CdHg₂Zn₃S₆ (space group P3m1, #156), Bi_Zn (site 1 of 3), 1 in 12
functional: PBEsol
calculated largest energy gap near the Fermi level: 0.377 eV
calculated electronic gap between occupied and empty levels: 0.000 eV

BaMg₂SbBi (space group Cm, #8)
functional: PBEsol
cell volume per atom: 32.5 Å3/atom

ZrV₃C₄ (space group R-3m, #166)
functional: r2SCAN+SOC
electronic DOS in a window of about ±0.4 eV centered on the Fermi energy: 0.465 states/eV per atom

LaAu₄ZnAl₂ (space group R-3m, #166), Cu_Zn, 1 in 4
functional: r2SCAN
substitutional energy: 0.13 eV

BaCaZnS3 (space group Cmcm), neutral Zn vacancy, 36-atom cell
functional: r2SCAN+D3(BJ)-ATM
remark: doubtful: the moment doesn't fit the electron count, so bands are partly filled on this k-mesh
total magnetic moment per cell: 1.899 μB
maximum site-projected spin moment: 0.570 μB

ordered Zr₀.₅Ti₀.₅N (space group I4₁/amd, #141), (001) facet, 6.6 Å film
functional: HSE06
electronic DOS in a window of about ±0.2 eV centered on the Fermi energy: 0.350 states/eV per atom

Zr₂WCr₃ (space group R-3m, #166)
functional: r2SCAN
formation energy from the elements: 0.12 eV per atom

LaY2Ga6 (space group P-31m), neutral La-on-Y antisite, 27-atom cell, from the pure elements
functional: PET-OMat-S (machine-learned potential)
E_form: -0.09 eV

Sc2Hf2Co3 (space group R-3m)
functional: PET-OMat-S (machine-learned potential)
remark: without LO-TO splitting
ω_max(Γ): 252 cm-1

CuInHf₂O₆ (space group R3, #146), neutral In_Hf (site 1 of 2), 40-atom cell
functional: r2SCAN+D3(BJ)
remark: doubtful
total magnetic moment per cell: 1 μB

VIr₃ (space group Pm-3m, #221), (311) facet, 5.7 Å film
functional: LDA
remark: doubtful: it includes the strain energy of another functional's geometry
surface energy: 4.10 J/m²

CrSeBr (space group Pmmn, #59), freestanding sheet, 1 layer
functional: HSE06
net magnetic moment μ: 1.00 Bohr magnetons per atom

ordered Hf₂BiAs₀.₅P₀.₅ (space group P-3m1, #164), neutral Hfᵢ, 32-atom cell, from the pure elements
functional: HSE06
remark: doubtful: it includes the strain energy of another functional's geometry
E_form: 4.14 eV

TaW₃S₄Se₄ (space group Pmm2, #25), neutral Se_S (next to 1 Ta and 2 W), 24-atom cell
functional: revTPSS
electronic DOS in a window of about ±0.4 eV centered on the Fermi energy: 0.274 states/eV per atom

wolframite-type GaTaO₄, Se_Ga, 1 in 4
functional: PBEsol
remark: doubtful: differences from other cells or methods may come from unequal k-meshes, smearings or other settings
maximum site-projected spin moment: 0.251 μB

Ca2ScPt4Si3 (space group C222)
functional: PBEsol
electronic DOS in a window of about ±0.4 eV centered on the Fermi energy: 0.549 states/eV per atom